Na2ScO6Br [No. 148] (on the lattice of Na2ScO6I) was studied in rVV10, where its lowest q = 0 optical phonon frequency ν_opt (minus sign if imaginary) equals 57.76 1/cm. Sn2PbSi [No. 160] was studied in TM (remark: doubtful: the cell isn't fully relaxed), where its density of states within about 0.2 eV of the Fermi energy equals 0.204 states/eV per atom. Within SevenNet-l3i5 (machine-learned potential), TaMo2SiC4 [No. 156] (remark: doubtful: it relaxed to a cell whose proportions differ from the given one's by over 8%) is found to have a bulk modulus B of 234 GPa. Within r2SCAN+D3(BJ)-ATM, Mg5S4Te [R3m] is found to have a reciprocal of the direction-averaged inverse hole effective mass of 0.477 m_0. SrMgAgSn2 [No. 119] was studied in r2SCAN+D3(BJ), where its formation energy equals -0.5 eV/atom. La3Al [No. 221] was studied in PET-OMAD-S (machine-learned potential), where its formation energy equals -0.2 eV/atom. Ba2Ag2AsSb [No. 187] was studied in GGA-PBEsol, where its bulk modulus B equals 48 GPa. CsKS [No. 166] was studied in GGA-PBEsol, where its bulk modulus B equals 17 GPa. CrC [Fm-3m] (-0.8% biaxial strain in the (110) plane) was studied in DFT-LDA (remark: doubtful), where its total energy per atom referenced to zero strain equals 2.101 meV/atom and its mean in-plane normal stress in the tension-positive convention equals -5.119 GPa. GaSnSb [No. 164] (+1.5% uniaxial strain along [1-100]) was studied in r²SCAN, where its lowest q = 0 optical phonon frequency ν_opt (minus sign if imaginary) equals 32.05 1/cm. Cu2CdSnSTe3 [No. 8] (at 2 GPa) was studied in MACE-MPA-0 (machine-learned potential), where its lowest q = 0 optical phonon frequency ν_opt (minus sign if imaginary) equals 41.70 1/cm. Within BEEF-vdW, ZnH2CdO2Cl2 [No. 156] (remark: without LO-TO splitting) is found to have a highest phonon wavenumber at q = 0 (without LO–TO splitting) of 3740 1/cm. Within PET-MAD-S 1.6 (machine-learned potential), SrMgAu5 [I-4m2] is found to have a C44 of 20.33 GPa, a VRH Poisson's ratio of 0.362, a longitudinal acoustic velocity (polycrystalline average) of 3.070 km/s, a polycrystalline transverse sound velocity of 1.430 km/s and a ΘD (elastic) of 175.7 K. Within LDA (VWN), GeSi10C [No. 156] (-3% biaxial strain in the (0001) plane) is found to have a calculated energy band gap of 0.0 eV. Within PET-MAD-S 1.6 (machine-learned potential), CsRbCu2BrCl3 [No. 8] is found to have a lowest q = 0 optical phonon frequency ν_opt (minus sign if imaginary) of 32.27 1/cm. Within GGA-PBEsol, NaMg2AlS4 [No. 121] (-2.4% biaxial strain in the (100) plane) is found to have an average volume per atom of 22 Å³/atom.